{"compound": "F occupying the oxygen site in amorphous 2:2:1 In-Ga-Zn oxide", "system": "on a host O site, original nearest neighbours Zn (1.98 Å), Zn (1.99 Å), In (2.13 Å) and In (2.33 Å)", "method": "r²SCAN", "remark": "a learned potential made the glass; not checked against measurements; one site in one model; in a larger cell the conduction band may take its electrons", "transition level (1+/1-) below E_c [eV]": -0.56}
{"compound": "ligand-loss step (cyclo[CCHCHCHCH])Rh(COD)(ad) → cyclo[CCHCHCHCH](ad) + Rh(COD)(ad) on the (111) facet of Rh", "system": "cod: 1,5-cyclooctadiene", "method": "r2SCAN+rVV10//rev-vdW-DF2", "remark": "this method puts whole depositions too far uphill; the slab's lower magnetic state isn't used", "reaction energy for separately adsorbed reactants and products [eV]": 0.56}
{"compound": "amorphous InGaZnO4", "system": "O atom (neighbours Ga at 1.91 Å (which has 4 O), Ga at 2.01 Å (4 O), Zn at 2.07 Å (5 O), In at 2.16 Å (5 O); 2.56 Å from the defect) at an O vacancy holding one H (charge +1; as H on metal; the missing O was bonded to 3 In and 1 Ga; nearest metals Ga at 1.9 Å, In at 2.2 Å, In at 2.4 Å, In at 2.6 Å and Ga at 3.6 Å)", "method": "r2SCAN ΔSCF", "remark": "not checked against measurements; a learned potential made the glass; without the cell's charged background, about 0.2 eV higher per unit of positive charge", "O 1s core-level shift (CLS) from the mean O binding energy in the pristine film [eV]": 0.85}
{"compound": "clean Ru(0001)", "system": "reaction C3H8ClSi* + H2O → SiMe3Cl + OH* at a full inhibitor layer of chlorotrimethylsilane (bound by SiMe3Cl → SiC3H8Cl* + ½ H2; 1.9 per nm²), 1.57 nm² supercell", "method": "r2SCAN+rVV10", "remark": "this method missed its lab check on layers' densities and losses; a barrierless path may exist; some of the layer's molecules broke further as it was packed; the reference surface relaxed to a lower form; the surface rearranged as it relaxed", "saddle-point energy relative to the isolated reactants [eV]": 0.87}
{"compound": "Cu2O(100) with a bridging OH density of 5.6 nm⁻², as a model of the native oxide on Cu", "system": "reaction butanal → C4H7O* + H* (by C-H scission), 1.43 nm² surface unit cell, gas-phase pressure of 10 Pa", "method": "transition-state theory on optB88-vdW//r2SCAN+rVV10", "remark": "r2SCAN+rVV10 missed its lab check on sticking probabilities; with estimated vibrations", "log10 k_fwd (k_fwd in s⁻¹, adsorbed reactant) at 250 °C": -2.9}
{"compound": "alpha-Al2O3", "space_group": "R-3c", "system": "C on O's site next to a vacancy of O, in the lowest form on its migration path", "method": "GGA-PBEsol", "remark": "a rival form or path lies close; not checked against measurements", "defect relaxation volume for q = 0 [Å3]": 7.9}
{"compound": "asymmetric 52.2° grain boundary (3 -4 0)/(2 -11 10) (Σ75) in fcc Ag", "method": "RPBE", "remark": "not checked against measurements; a lower structure may exist; sensitive to the k-points; may depend on the cell's size", "γ_GB [J m⁻²]": 0.43}
{"compound": "niobium(III) nitride", "space_group": "P-6m2", "system": "Si diffusing by the vacancy mechanism, replacing niobium, paired with a vacancy on the Nb sublattice, rich limits from elemental solids or vacancy formation energy falling to zero, secondary compounds ignored", "method": "r²SCAN", "remark": "this method missed its lab check; diffusion in real samples may be far faster", "activation energy for diffusion including vacancy formation in the niobium-rich limit [eV]": 5.64, "activation energy for diffusion including vacancy formation in the nitrogen-rich limit [eV]": 2.99}
{"compound": "uncharged aqueous species [TaCl2(OH)3(H2O)]", "system": "singlet state, octahedral geometry", "method": "B3LYP-D4/C-PCM with 12 explicit outer waters", "⟨d(Ta–Cl)⟩ [Å]": 2.498, "mean tantalum–oxygen distance for coordinated OH⁻ [Å]": 1.899, "average Ta–O_w bond distance [Å]": 2.199, "number of H-bonds donated to outer-shell waters": 5, "number of HOH···solute hydrogen bonds from the outer waters": 4}
{"compound": "surface reaction Al(CH3)I2_ads → Al(CH3)I_ads + I_ads on single-crystal Mo(111)", "method": "harmonic transition-state theory on optB88-vdW//rev-vdW-DF2", "remark": "the same calculation in rev-vdW-DF2 missed its lab check on barriers", "log10 of the forward rate constant in s⁻¹ at 200 °C": 11.6, "log10 of the forward rate constant in s⁻¹ at 300 °C": 11.7, "log10 of the forward rate constant in s⁻¹ at 400 °C": 11.8, "log₁₀(k_−1/s⁻¹), reverse step, per site with θ = 1 for each reacting adsorbate, T = 300 °C": 6.8, "log10 of the reactive sticking coefficient at 300 °C": 0.0}
{"compound": "bare Mo(110) versus amorphous SiO2 with 4.1 OH per nm²", "system": "initial uptake of bis(cyclopentadienyl)dihydridomolybdenum after the inhibitor aniline (100 Pa; a full layer wherever it stays), precursor at 10 Pa", "method": "transition-state theory on r2SCAN+rVV10 (no better than guessing on published processes)", "remark": "this method missed its lab check on sticking probabilities; first steps on ideal surfaces, not a film's selectivity; one patch of a glass that a learned potential made; the slab has a lower form; this approach missed its lab check on selectivity; uptake on Mo(110) is rough; uptake on SiO2 may be too high", "log10(R_Mo(110)/R_SiO2) for uptake at 350 °C": -10.8}
{"compound": "single Mo adatom on a coherently strained Rh bilayer on a substrate of Ir(111)", "method": "GGA-PBEsol", "remark": "the added element's arrangement is assumed", "minimum adatom–Rh distance in the ground-state adsorption geometry [Å]": 2.28, "height above the topmost atom of the clean surface at the most stable adsorption site [Å]": 1.59, "Bader charge at the preferred adsorption site [e]": 0.71, "absolute Hirshfeld spin moment of the adatom at its most stable site [Bohr magnetons]": 0.00, "energy in the hcp hollow less that in the fcc hollow [eV]": -0.200}
{"compound": "acetic acid adsorbed on hydroxylated anatase TiO2(001), with 4.7 terminal OH per nm²", "system": "molecular adsorbate, areal density 0.78 nm⁻²", "method": "r2SCAN+rVV10", "remark": "the real surface's reconstruction is left out", "shortest H···O hydrogen-bond distance in O-H···O, adsorbate as donor [Å]": 1.60, "largest Δr(O–H) upon adsorption [Å]": 0.044, "largest Δr(C–O) upon adsorption [Å]": -0.021, "largest change in C–C bond distance upon adsorption [Å]": -0.004}
{"compound": "Y-doped polar orthorhombic ZrO2 (Pca2₁) with Y on 6.25% of cation sites and charge-compensating vacancies on 1.56% of O sites", "system": "(111) film, +2% biaxial strain, one Zr30Y2O63 SQS", "method": "r2SCAN+rVV10", "average Bader charge of Y [e]": 2.25, "average Bader charge of Zr [e]": 2.69, "average Bader charge of O [e]": -1.35}
{"compound": "In/1H-MoSe2 free-standing monolayer with one Se2 double vacancy, both Se atoms of a column removed (one In atom)", "method": "r2SCAN+rVV10", "remark": "not checked against measurements; the top is a crossing of two electronic states", "cross-layer diffusion barrier starting at the landing site [eV]": 2.62}
{"compound": "free-standing (101) slab of polar orthorhombic (Pca21) HfO2 with 6 cation layers", "system": "c as polar axis, F⁻ bound to the positive polar surface and F on O sites of the negative one, areal density 1 per 36 Å² each", "method": "r2SCAN+rVV10", "remark": "not checked against measurements", "(d_1,2 − d_bulk)/d_bulk for cation planes numbered from the +P face [%]": -10.0, "(d_2,3 − d_bulk)/d_bulk for cation planes numbered from the +P face [%]": 4.3, "(d_3,4 − d_bulk)/d_bulk for cation planes numbered from the +P face [%]": -4.4, "(d_4,5 − d_bulk)/d_bulk for cation planes numbered from the +P face [%]": 7.5, "(d_5,6 − d_bulk)/d_bulk for cation planes numbered from the +P face [%]": -10.4}